compound & space group & system & functional & remark & result \\
\hline
monoclinic IGZO & P2/m, no. 10 & phosphorus on the oxygen site, Ga and Zn ordered in rows, charge +2, spin 1/2, on the O site with 2 Ga and 2 Zn at a mean 2.03 Å, about C1 symmetry & DD-PBE0 on HSE06 geometries & this charge is never the stable one & net unpaired spin on all gallium atoms combined 0.05 electrons; net unpaired spin on all indium atoms combined 0.01 electrons; net unpaired spin on all oxygen atoms combined 0.33 electrons; net unpaired spin on all phosphorus atoms combined 0.49 electrons; net unpaired spin on all zinc atoms combined 0.12 electrons \\
Ia-3 phase of In2O3 in which gallium substitutes for 6.25% of the indium atoms (1.9×10²¹ dopants per cm³) & - & periodic array of neutral dopants, site beside 6 O, at the undoped r2SCAN lattice, site symmetry -3, no spin-orbit coupling & LAK on r2SCAN geometries & the same calculation in HSE06 missed its lab check; another form is close in energy, and other methods may prefer it & calculated doping-induced band gap change between the host-like band edges -0.056 eV \\
Ag substituted at the Ta position in non-crystalline Cu50Ta50 & - & mean over sites & RPBE on r2SCAN geometries & not checked against measurements; a learned potential made the glass; only 2 sites gave a value; sites were chosen for an easy hop of the host's atom & energy gained on bringing a Ta vacancy from far away to a neighbouring site 0.20 eV; jump barrier into an adjacent tantalum vacancy 0.27 eV \\
gallium nitride & - & platinum on the gallium site, neutral, 3 unpaired electrons, 1e20 defects/cm³ & r2SCAN + T-matrix and Boltzmann transport & this method missed its lab check; leaves out scattering by the defect's spin or reorientation & ⟨τ_ph-def⁻¹⟩ at 1 THz (mass difference only) 0.17 ns⁻¹; ⟨τ_ph-def⁻¹⟩ at 1.5 THz (mass difference only) 1.1 ns⁻¹; ⟨τ_ph-def⁻¹⟩ at 2 THz (mass difference only) 5.0 ns⁻¹; ⟨τ_ph-def⁻¹⟩ at 3 THz (mass difference only) 100 ns⁻¹; ⟨τ_ph-def⁻¹⟩ at 4 THz (mass difference only) 75 ns⁻¹; ⟨τ_ph-def⁻¹⟩ at 6 THz (mass difference only) 33 ns⁻¹ \\
N at the coincidence interface of Mo(001) with TiN(001) & - & one solute atom per 0.79 nm², matched at 8:9 surface cells, rotated by 45°, TiN strained by -0.7% and -0.7% & DFT (r2SCAN) & this method missed its lab check; an idealized interface, with no sites tried inside the TiN & change in Griffith work of interfacial separation per solute atom (Rice-Wang, negative if embrittling), solute on the TiN fracture surface 2.38 eV; solute effect on work of separation, ΔW_sep per unit area, solute on the TiN cleavage surface 0.48 J/m² \\
monoclinic hafnium oxide & P2_1/c, no. 14 & nickel on the hafnium site, net spin 1 μB at charge +1 and 2 μB at charge 0 & DD-r2SCAN & the same atoms are lower as another defect; the spin is unsure; the carrier changes its orbital on the way; the host also self-traps holes; from an extrapolated curve; such barriers missed their lab check, and real ones can be far lower & classical hole-capture energy barrier from the crossing of the configuration-coordinate curves, initial charge 0 0.01 eV \\
O in place of one N atom 4.8 Å below the N-terminated ε-TaN(10-11) surface & - & - & RPBE on rescaled rev-vdW-DF2 geometries & the same calculation in rev-vdW-DF2 missed its lab check on pure metals & substitution energy (O taken from gaseous H2O minus H2, N returned to gaseous NH3 minus 3/2 H2) 0.57 eV \\
amorphous InGaZnO_x (In/Ga/Zn molar ratio 1/3/6) & - & In atom (with a share of the trapped electrons; neighbours O at 2.16, 2.18, 2.24 and 2.43 Å; nearest metal Zn at 2.60 Å; 5.08 Å from the defect) at interstitial H (charge -1; as a hydroxyl; nearest metals Zn at 2.4 Å, Ga at 2.4 Å, Zn at 2.6 Å, Ga at 2.9 Å and Zn at 3.2 Å) & LAK ΔSCF on r2SCAN geometries & not checked against measurements; a learned potential made the glass; it may ionize in a larger cell; metals trap two of the electrons, and in HSE06 such forms are almost never as stable as charge +1; without the cell's charged background, about 0.2 eV higher per unit of positive charge & ΔE_B(In 3d) with respect to the pristine-film In average -0.68 eV \\
Si-doped t-HfO2 (P42/nmc, 6.25% Si on cation sites) & - & clamped to the polar phase's (111) plane at +3% biaxial strain, in its own lowest orientation, one quasi-random Hf30Si2O64 cell & DFT (PBEsol) & not checked against measurements; the tetragonal cell is distorted, and is tetragonal only on average & orientationally averaged ε_∞ 4.98 \\
zinc selenide & - & indium on the zinc site & hybrid DFT (HSE06) & - & distance between In and its nearest neighbor Se in the +1 charge state 2.59 Å; Δr(In) from the lattice site, q = +1 0.02 Å \\
[Fe(C2H3N)(H2O)5]3+ cation in aqueous media & - & octahedral, sextet, ligand bound by 1 N; ligand, in any protonation state: acetonitrile & ωB97M-V/SMD//B3LYP-D4 with no outer waters & - & HOMO energy level (E_HOMO) -12.891 eV; LUMO eigenvalue (state may have diffuse character) -2.909 eV; continuum solvation energy -1804.2 kJ/mol; electric dipole moment with respect to the center of mass 6.93 D \\
MnP-type PtSi(100), Si termination, smooth bare surface & - & cut with its top layer 0.96 Å above the next (Pt) layer, primitive surface cell & r2SCAN + Boltzmann transport & this method missed its lab check on pure metals & 1 − p, with p the Fuchs specularity parameter (0 for specular reflection) 0.241; surface-scattering contribution to the resistivity–thickness product per surface, thick-film limit, averaged over current directions 7.49 μΩ cm nm; Δρ·d per surface, thick-film limit, I ∥ [010] 13.21 μΩ cm nm; Δρ·d per surface, thick-film limit, I ∥ [001] 1.86 μΩ cm nm; complement of the specularity parameter, 1 - p, before structural relaxation (0 for specular scattering) 0.320; (ρ − ρ_bulk)·d per surface of a thick film in the fully diffuse limit 31.04 μΩ cm nm \\